First-principles data

We ran r2SCAN+U on CuScTi10O22 in C2/m and found that its ΔEf is -3.20 eV per atom.
When trigonal CsLuSc2Zr2N6 in P-3m1, No. 164 is calculated with r2SCAN meta-GGA, the ΔEf is -1.77 eV per atom.
When Ba3Al2As4 in Pnma is calculated with r2SCAN+rVV10, the ΔEf is -1.19 eV per atom.
When Ba24RhN7F24 in Cm is calculated with r2SCANh, the ΔEf is -2.86 eV per atom.
When rhombohedral YO in R-3m, No. 166 is calculated with r2SCAN meta-GGA, the ΔEf is -3.14 eV per atom.
When orthorhombic UCo2AsN in Cmcm, No. 63 is calculated with r2SCAN meta-GGA, the ΔEf is -0.69 eV per atom.
When Zn2P2S6 in C2/m is calculated with HSE06 hybrid DFT, the ΔEf is -0.51 eV per atom.
When monoclinic Ti2GaGeC in P2_1/m, No. 11 is calculated with r2SCAN meta-GGA, the ΔEf is -0.68 eV per atom.
When Ge2OS in R-3 is calculated with HSE06 hybrid DFT, the ΔEf is -0.60 eV per atom.
We ran r2SCANh on triclinic LiMg5Nb5O17(SO4) in P1, No. 1 and found that its ΔEf is -2.74 eV per atom.
When monoclinic LiNi2TiSi2O8 in Pc, No. 7 is calculated with r2SCAN+U, the ΔEf is -2.54 eV per atom.
When monoclinic ordered Sn0.25Ge0.75Se2O6 in P2_1/c, No. 14 is calculated with r2SCAN+rVV10, the ΔEf is -1.18 eV per atom.
When rhombohedral La2Pt6Si in R-3m, No. 166 is calculated with DFT-LDA, the ΔEf is -1.04 eV per atom.
We ran HSEsol on monoclinic Ag7Zn16In2Al7Te32 in Cm, No. 8 (spin polarisation off) and found that its ΔEf is -0.49 eV per atom.
When tetragonal RbPtGa6 in P4/mmm, No. 123 is calculated with r2SCAN meta-GGA, the ΔEf is -0.33 eV per atom.
When rhombohedral Co18Ni14IrCu11 in R-3m, No. 166 is calculated with r2SCAN meta-GGA, the ΔEf is 0.01 eV per atom.
We ran HSE06 hybrid DFT on Ag2CdSiSeS3 in Cm and found that its ΔEf is -0.54 eV per atom.
When monoclinic Ga2S3 in Cc, No. 9 is calculated with r2SCAN meta-GGA, the ΔEf is -0.81 eV per atom. When it is measured, the formation enthalpy is -516.3 kJ/mol, or -1.07 eV/atom (298 K).
When monoclinic MgNiTi3SnO10 in P2/m, No. 10 is calculated with HSE06 hybrid DFT, the ΔEf is -2.64 eV per atom.
We ran r2SCAN meta-GGA on AlSbSiO6 in P42nm and found that its ΔEf is -2.48 eV per atom.
When tetragonal LaBi14TcO8Se16 in P4mm, No. 99 is calculated with r2SCAN+rVV10, the ΔEf is -0.85 eV per atom.
We ran r2SCAN+rVV10 on monoclinic Cs3SnPo3 in C2/m, No. 12 and found that its ΔEf is -0.91 eV per atom.
We ran r2SCAN+U on tetragonal Cu2Mg5NiO8 in P4/mmm, No. 123 and found that its ΔEf is -2.23 eV per atom.
When Rh2InSn2 in P-3m1 is calculated with r2SCAN meta-GGA, the ΔEf is -0.46 eV per atom.